Simulation summary

With PET-MAD (a learned potential), we obtain for the S-doped Cu Σ11(113) grain boundary (interstitial site 1, 3-fold cell) a segregation energy per point defect of 0.608 eV, a grain boundary formation energy of 0.65 J m-2 and a grain-boundary free volume of 0.550 Å. With PET-MAD (a learned potential), we obtain for the S-doped Mo Σ11(332) grain boundary (loose and tight sites both substituted) a segregation energy per point defect of -1.56 eV and a grain-boundary free volume of 1.40 Å. Calculations on a (10-14) grain boundary in Ru, second form, with C in hole 2 and C in hole 3 and C for its tight atom with r2SCAN (our DFT code, on a learned potential's structure, mesh ang: 32) yield a segregation energy per point defect of -0.937 eV and a grain boundary formation energy of 0.324 J m-2. With PET-MAD (a learned potential), we obtain for a Σ3(111) grain boundary in Mo with C in hole 2 a segregation energy per point defect of -1.60 eV, a grain boundary formation energy of 0.307 J m-2 and a grain-boundary free volume of 0.363 Å. With PET-MAD (a learned potential), we obtain for a Σ3(111) grain boundary in Cu with O in hole 3 and its roomy atom taken out and its tight atom taken out, in a 3-fold cell a segregation energy per point defect of -0.493 eV, a grain boundary formation energy of 0.886 J m-2 and a grain-boundary free volume of 1.45 Å. Calculations on the (110) twist grain boundary (Σ = 3) of Mo with O inserted interstitially in cavity 3 with PET-MAD (a learned potential) yield a segregation energy per point defect of -1.90 eV and a grain-boundary free volume of 0.290 Å. With r2SCAN (our DFT code, relaxing), we obtain for the Cu Σ27(115) GB containing a monovacancy at the expanded site a segregation energy per point defect of -0.163 eV, a grain-boundary free volume of 1.01 Å and a specific resistance AR of 0.4172 fΩ m². Calculations on a Σ27(115) grain boundary in Rh with F for its roomy atom and its tight atom taken out with PET-MAD (a learned potential) yield a segregation energy per point defect of -1.61 eV, a grain boundary formation energy of 0.147 J m-2 and a grain-boundary free volume of 1.01 Å. With PET-MAD (a learned potential), we obtain for the (11-22) grain boundary of Ru interstitially co-doped with C at site 1 and O at site 2 a segregation energy per point defect of -0.613 eV, a grain boundary formation energy of -0.293 J m-2 and a grain-boundary free volume of 0.578 Å. Calculations on the Σ5(210) Cu GB interstitially co-doped with B at position 1 and H at position 3 with PET-MAD (a learned potential) yield a segregation energy per point defect of -0.677 eV, a grain boundary formation energy of -0.548 J m-2 and a grain-boundary free volume of 0.679 Å. With r2SCAN, we obtain for a Σ9(114) grain boundary in W with Si at interstitial site 1 and C at interstitial site 3 a segregation energy per point defect of -1.67 eV, a grain boundary formation energy of 0.102 J m-2, a grain-boundary free volume of 0.864 Å and a specific resistance AR of 1.728 fΩ m². With PET-MAD (a learned potential), we obtain for a (10-13) grain boundary in Ru, second form, with C in hole 2 and S for its tight atom a segregation energy per point defect of -0.478 eV, a grain boundary formation energy of 0.228 J m-2 and a grain-boundary free volume of 0.832 Å. With r2SCAN, we obtain for the Ir Σ11(113) grain boundary with H at interstitial sites 1 and 2 and Si substituted at the tight site a segregation energy per point defect of -0.433 eV, a grain boundary formation energy of -1.10 J m-2 and a grain-boundary free volume of 1.81 Å. Calculations on a Σ5(310) GB in cobalt (second configuration) containing boron and sulfur interstitials at sites 1 and 3 respectively with PET-OMATPES (a learned potential) yield a segregation energy per point defect of -2.00 eV, a grain boundary formation energy of -1.52 J m-2 and a grain-boundary free volume of 1.25 Å. Calculations on the second variant of the Σ17(410) grain boundary in molybdenum with carbon occupying interstices 1 and 2 and oxygen replacing the host atom at the crowded site with LDA (Quantum ESPRESSO, on a learned potential's structure) yield a segregation energy per point defect of -2.24 eV and a grain boundary formation energy of -0.438 J m-2. With PET-MAD (a learned potential), we obtain for a Σ13(510) grain boundary in Cu with C in hole 1 and C for its roomy atom a segregation energy per point defect of -0.955 eV, a grain boundary formation energy of -0.00990 J m-2 and a grain-boundary free volume of 0.818 Å. Calculations on the W Σ13(510) GB with two B interstitials (sites 1 and 3) with r2SCAN yield a segregation energy per point defect of -3.33 eV and a grain-boundary free volume of 0.680 Å. Calculations on a Σ5(210) boundary in Ir with co-segregated B (interstitial position 1) and Cl (open substitutional position) with r2SCAN yield a segregation energy per point defect of -1.63 eV and a grain-boundary free volume of 1.63 Å. Calculations on the second variant of the (10-12) grain boundary in ruthenium with sulfur occupying interstice 1 with PET-MAD (a learned potential) yield a segregation energy per point defect of -2.43 eV, a grain boundary formation energy of 0.41 J m-2 and a grain-boundary free volume of 0.270 Å. With PET-MAD (a learned potential), we obtain for Rh Σ5(210) GB + V_Rh (tight site, ×2 cell) a segregation energy per point defect of -1.53 eV, a grain boundary formation energy of 1.55 J m-2 and a grain-boundary free volume of 0.314 Å. With PET-MAD (a learned potential), we obtain for a Σ27(115) grain boundary in Rh with O in hole 1 and Cl for its roomy atom a segregation energy per point defect of -1.78 eV, a grain boundary formation energy of -1.78 J m-2 and a grain-boundary free volume of 1.53 Å. Calculations on a Σ13(320) GB in Cu with C_i (site 1) + S_Cu (roomy site) with PET-MAD (a learned potential) yield a segregation energy per point defect of -0.456 eV, a grain boundary formation energy of 0.197 J m-2 and a grain-boundary free volume of 1.34 Å. With PET-MAD (a learned potential), we obtain for the O–S co-doped Σ13(510) boundary of copper (O in interstice 2, S substituted for Cu at the small-volume site) a segregation energy per point defect of -0.978 eV, a grain boundary formation energy of -0.0325 J m-2 and a grain-boundary free volume of 0.885 Å. Calculations on a Σ5(210) grain boundary in Co with N for its tight atom with PET-OMATPES (a learned potential) yield a segregation energy per point defect of -0.555 eV, a grain boundary formation energy of 0.853 J m-2 and a grain-boundary free volume of 0.505 Å.